Simulation summary

Compound & System & Theory & Remark & Result \\
\hline
(O$_2$)_i in a-InZnO (In:Zn = 1:5) & at a site beside a void where it rests at charge 0 as a triplet O2 molecule, with O bonded to Zn at 2.27 Å, and O bonded to Zn at 2.34 Å, Zn at 2.50 Å & HISS & a learned potential made the glass; not checked against measurements, and a related check on crystals missed; one site in one model & correlation energy U 1.12 eV \\
a-InGaZnO (In:Ga:Zn = 5:1:3) with one O atom replaced by N & at an O site originally bonded to Zn at 1.99 Å, In at 2.08 Å, Zn at 2.12 Å, In at 2.19 Å & HISS & a learned potential made the glass; not checked against measurements, and a related check on crystals missed; a single hole may be bound too weakly; one site in one model; may include the glass's own relaxation & correlation energy U 0.06 eV \\
an O vacancy near the interface of SiO2 on Si3N4 & 2.7 Å into the amorphous SiO2 from interface 1, at a site bonded to 2 Si & TASK & one site in one model; the same calculation in HSE06 missed its lab check & defect effective U parameter centered on charge state +1 -0.04 eV; defect effective U parameter centered on charge state 0 3.26 eV; defect effective U parameter centered on charge state -1 1.25 eV \\
interstitial O in non-crystalline InGaZnO$_4$ & at a site where it rests at charge 0 as a peroxide ion, with O bonded to In at 2.12 Å, In at 2.16 Å, and O bonded to In at 2.11 Å & DD-PBE0 & a learned potential made the glass; not checked against measurements, and a related check on crystals missed; a single hole may be bound too weakly; one site in one model & correlation energy U -0.32 eV \\
an interstitial O2 molecule in amorphous In-Ga-Zn oxide (In:Ga:Zn = 2:3:1) & at a site beside a void where it rests at charge 0 as a triplet O2 molecule, with O bonded to no metal, and O bonded to no metal & DD-PBE0 & a learned potential made the glass; not checked against measurements, and a related check on crystals missed; one site in one model & correlation energy U 0.01 eV \\
H_i at the a-SiO$_2$/a-InGaZnO$_4$ interface (model no. 2) & 1.5 Å into the amorphous SiO2 from interface 1, bonded to 1 O at charge +1, bonded to 1 O at charge -1 & DFT (r2SCAN) & one site in one model; includes a wider rearrangement of the stack; the H stays a proton, with its electrons on the stack's own atoms; its depth differs with its charge; the same calculation in HSE06 missed its lab check & defect effective U parameter centered on charge state 0 -1.30 eV \\
interstitial H near the Al$_2$O$_3$/Si(001) interface & 0.2 Å into the Si from interface 2, the lower (001) face of Si against Al2O3, bonded to 1 O at charge +1, bonded to 1 Si at charge -1 & DFT (r2SCAN) & one site in one model; not converged with the cell's size; its depth differs with its charge; the same calculation in HSE06 missed its lab check & defect effective U parameter centered on charge state 0 -0.79 eV \\
molecular O$_2$ trapped interstitially in an amorphous In/Ga/Zn oxide, In:Ga:Zn = 1:3:6 & at a site beside a void where it rests at charge 0 as a triplet O2 molecule, with O bonded to Zn at 2.32 Å, and O bonded to no metal & HSE06 (relaxed in HSE06) & a learned potential made the glass; not checked against measurements, and a related check on crystals missed; one site in one model; includes a lasting rearrangement of the glass & correlation energy U 0.45 eV \\
interstitial oxygen close to the interface of amorphous Al$_2$O$_3$ with the (001) face of In$_2$O$_3$ in the bixbyite structure & 1.9 Å into the amorphous Al2O3 from interface 2, bonded to 2 Al + 1 In at charge +2, bonded to 4 Al at charge -2 & hybrid DFT (HSE06) & one site in one model; the defect moves or rebonds away from this site; its depth differs with its charge; this method missed its lab check & defect effective U parameter centered on charge state 0 1.49 eV; defect effective U parameter centered on charge state -1 -0.23 eV \\
interstitial H near the interface of nitrided SiO2 on 4H-SiC(11-20) & 3.8 Å into the 4H-SiC from interface 2, bonded to 1 C + 1 Si at charge +1, bonded to 3 Si at charge -1 & TASK & one site in one model; the same calculation in HSE06 missed its lab check & defect effective U parameter centered on charge state 0 -1.60 eV \\
V_O near the Al$_2$O$_3$/Al$_{0.25}$Ga$_{0.75}$N(0001) interface & 1.1 Å into the amorphous Al2O3 from interface 2, the N face, (000-1), of Al0.25Ga0.75N against Al2O3, at a site bonded to 3 Al & TASK & one site in one model; the defect moves or rebonds away from this site; the same calculation in HSE06 missed its lab check & defect effective U parameter centered on charge state 0 2.64 eV \\
extra hydrogen atom in an interstitial position near the (001) Si/SiO$_2$ boundary (atomistic model 2) & 1.9 Å into the Si from interface 2, bonded to 2 Si at charge +1, bonded to 1 Si at charge -1 & hybrid DFT (HSE06) & one site in one model; this method missed its lab check & defect effective U parameter centered on charge state 0 0.21 eV \\